Calculated properties

- rhombohedral Ba₂Sr₂Sn₁₅ (#166): r²SCAN 450 nm reflectance 68 %, 550 nm reflectance 69 %, 633 nm reflectance 67 %, 650 nm reflectance 66 %